DFT results

formula  space group  case  functional  remark  result
rhombohedral Zn$_{7}$Pt(O$_{2}$)$_{8}$  R$\bar{3}$  -  hybrid DFT (HSE06)  -  calculated band gap E$_{g}$ 2.89 eV
monoclinic Cu$_{2}$CdSnTe$_{3}$Se  Cm  -  r2SCAN+rVV10  -  magnetization M 0.00 μ_B/atom
triclinic CoIn$_{8}$(PF$_{6}$)$_{7}$F$_{6}$  P$\bar{1}$  -  DFT (r2SCAN)  -  mean atomic volume 14.8 Å^3/atom
Mg2CdSe3  C2/c  -  DD-r2SCANH with spin-orbit coupling  -  calculated band gap E$_{g}$ 1.88 eV
argyrodite Ag$_{9}$GaSe$_{6}$ (110) surface  P2$_{1}$3  -  r2SCAN+rVV10  -  surface energy γ 0.51 J m-2
Pr$_{2}$Sn$_{2}$O$_{7}$ pyrochlore  -  -  r2SCAN (on a learned potential's structures, which DFT didn't relax again where its forces were small, with any size correction from that potential's own relaxations)  -  3D percolation barrier for interstitial H migration 0.674 eV
pyrochlore Cd$_{2}$Ta$_{2}$O$_{7}$  -  silicon in an interstitial position  r2SCAN, against HSE06's band edges  -  deepest defect transition level, from the nearer of the VBM and CBM 0.48 eV
tetragonal Er$_{5}$Tl$_{3}$ (001) surface  I4/mcm  -  r2SCAN+rVV10  -  surface energy γ 1.43 J m-2
trigonal YZr$_{2}$N$_{3}$  P$\bar{3}$m1  -  r2SCAN+rVV10  -  magnetization M 0.00 μ_B/atom
orthorhombic Y$_{12}$Cu$_{5}$Sb (100) surface  Immm  -  DFT (PBEsol)  -  surface energy γ 1.17 J m-2
rhombohedral Sc$_{2}$SiTe  R$\bar{3}$m  -  r2SCAN+rVV10, harmonic  -  softest optical mode frequency at the Γ point (r2SCAN, negative for an unstable mode) 139 1/cm; ω$_{max}$(Γ) (r2SCAN, no LO-TO splitting) 319 1/cm; lowest cell-doubling phonon frequency (r2SCAN, negative if imaginary) 78 1/cm; max. imag. phonon freq. (r2SCAN, listed as negative, 0 if none) 0 1/cm; highest frequency in the r²SCAN phonon dispersion 348 1/cm; average phonon frequency ⟨ω⟩ calculated with r2SCAN 191 1/cm
cubic YB$_{12}$  Fm$\bar{3}$m  -  DFT (r2SCAN)  -  modulus of rigidity (G) 213 GPa; Young's modulus (Y) 484 GPa
rhombohedral K$_{4}$SnCl$_{6}$  R$\bar{3}$c  -  hybrid DFT (HSE06)  -  calculated band gap E$_{g}$ 4.54 eV
cubic Ca$_{2}$Ta$_{2}$O$_{7}$  Fd$\bar{3}$m  copper in an interstitial position  r2SCAN, against HSE06's band edges  -  donor level below the CBM 0.31 eV; deepest defect transition level, from the nearer of the VBM and CBM 0.79 eV
tetragonal RbInTe$_{2}$  I$\bar{4}$2d  -  DFT (r2SCAN)  -  E$_{form}$ -0.86 eV/atom
triclinic Cu$_{2}$InAlSe$_{3}$S  P1  -  DFT (r2SCAN)  -  mean atomic volume 22.1 Å^3/atom
hexagonal HoRhSn (11$\bar{2}$1) surface  P$\bar{6}$2m  -  DFT (r2SCAN)  -  surface energy γ 1.22 J m-2
tetragonal ScIn  P4/mmm  -  DFT (r2SCAN)  -  D$_{calc}$ 5.96 g/cm^3; E$_{compound}$ − E$_{competing}$ phases -62 meV per atom; atomisation energy per atom 3.77 eV/atom; DOS at the Fermi level 0.54 per eV per atom
orthorhombic Nb$_{6}$Si$_{5}$ (211) surface  Ibam  -  DFT (r2SCAN)  -  surface energy γ 2.27 J m-2
monoclinic Sc$_{5}$GeSe$_{5}$ (010) surface  C2/m  -  DFT (r2SCAN)  on (010), next to Ge and Sc  energy barrier for H$_{2}$ dissociation from the molecularly adsorbed state (r²SCAN) 0.94 eV; dissociative adsorption barrier of gas-phase H$_{2}$ (r2SCAN) 0.742 eV; r2SCAN energy of H$_{2}$ fragments coadsorbed on neighboring sites 0.70 eV; energy of the H$_{2}$ dissociation transition state with the r2SCAN functional 0.74 eV
HfGe  Pnma  (010) surface, slab: large  DFT (r2SCAN)  -  adsorption energy E$_{ads}$ of H at the r2SCAN level -0.53 eV
monoclinic Lu$_{2}$O$_{3}$  C2/m  gallium in an interstitial position  r2SCAN, against HSE06's band edges  -  deepest defect transition level, from the nearer of the VBM and CBM 2.47 eV
hexagonal Cs$_{6}$MgO$_{4}$ (10$\bar{1}$0) surface  P6$_{3}$mc  -  r2SCAN+rVV10  -  surface energy γ 0.16 J m-2
YTe2S  Cmcm  -  r2SCAN+D4  -  magnetization M 0.00 μ_B/atom
MnAsO4  P21/c  -  r2SCAN+U  -  E$_{form}$ -1.69 eV/atom
Cd3BeSe4  P-43m  -  HSE06 with spin-orbit coupling where it matters, at 300 K  -  HSE06 hole DOS mass 1.92 m₀
rhombohedral Ca$_{3}$Cu$_{2}$Pb$_{2}$P$_{4}$  R$\bar{3}$m  -  vdW-DF3-opt2  -  E$_{form}$ -0.75 eV/atom
triclinic LaBi$_{7}$In$_{8}$O$_{24}$  P1  -  r2SCANh  -  calculated SOC-corrected band gap 3.69 eV; D$_{calc}$ 8.62 g/cm^3; E$_{compound}$ − E$_{competing}$ phases 44 meV per atom
tetragonal MgGaAlO$_{4}$  P4$_{1}$22  -  DFT (r2SCAN)  -  E$_{form}$ -2.85 eV/atom
triclinic CoIn$_{3}$Al$_{8}$Sb$_{12}$ (112) surface  P1  -  r2SCAN+rVV10  -  surface energy γ 0.81 J m-2
monoclinic YTa$_{3}$O$_{9}$  P2$_{1}$/m  -  an optimally tuned hybrid (PBE-based)  -  tuned fraction of short-range exact exchange 22.9 %; Wannier spread Ω of the orbital used for tuning 1.17 Å²
orthorhombic Th$_{5}$Cu$_{6}$  Cmmm  -  DFT (r2SCAN)  -  modulus of rigidity (G) 27 GPa; Young's modulus (Y) 72 GPa